Within r²SCAN+rVV10 shifted to the HSE06 gap, Cd2AuGaTe4 (I-42m) is found to have a refractive index at 589 nm (E ⊥ c) of 3.70 and an index of refraction along c at a wavelength of 589 nm of 3.54.

Ag6ClF5 (#12) was studied in DFT (r2SCAN) (remark: elastically unstable), where its 44 component of the elastic stiffness tensor in Voigt notation equals 5.1 GPa, its 55 component of the elastic stiffness tensor in Voigt notation equals 12.8 GPa, its 66 component of the elastic stiffness tensor in Voigt notation equals 5.9 GPa, its 15 component of the elastic stiffness tensor in Voigt notation equals -13.3 GPa, its 25 component of the elastic stiffness tensor in Voigt notation equals 1.4 GPa and its 35 component of the elastic stiffness tensor in Voigt notation equals -2.1 GPa.

Cs3SbBr6 (#84) was studied in hybrid DFT (HSE06), where its theoretical smallest direct gap equals 3.72 eV, its theoretical band gap with SOC equals 3.39 eV and its theoretical direct gap E_g,dir with spin-orbit coupling included equals 3.51 eV.

Within DFT (r2SCAN), full-Heusler LiPd2Ge is found to have a CIELAB lightness L* of 76, a CIELAB a* of 8, a color parameter b* of 20 and a C* (CIELAB color) of 22.